Simulation summary

| Formula | Symmetry | System | Method | Theoretical electronic band gap [eV] |
|---|---|---|---|---|
| Ti3VRh4 | I4/mmm | - | HSE06 | 0.00 |
| Ag₄Cd₂GeS₈Si | Pm | - | PBEsol | 0.81 |
| F₅FeRb₂ | P4/mmm | - | DD-r2SCANH | 9.31 |
| CoCuPt₄Ru₂ | P4/mmm | biaxial ε∥ = -1%, (001) plane | r2SCAN-L | 0.00 |
| MgRh₄TiZn₂ | I4̄m2 | - | N12 | 0.00 |
| Cd₃MgSSe₃ | P3m1 | biaxial ε∥ = -1.5%, (0001) plane | PBEsol+D3(BJ) | 0.87 |
| BaIr | Cmcm | - | PBEsol | 0.00 |
| CaH₃Rb | Pm3̄m | biaxial ε∥ = +0.8%, (001) plane | HSE06 | 4.47 |